TiZrN2 [P-6m2] was studied in PBE, where its density of states within about 0.2 eV of the Fermi level equals 0.289 states/eV per atom and its mean Fermi velocity equals 4.084 10⁵ m/s.